monoclinic SnPdSr [C2/m] by r2SCAN -> hyperbolic spectral bandwidth Δ(ħω) 0.00 eV, avg. Im ε<sub>inter</sub> for λ from 800 to 2500 nm 26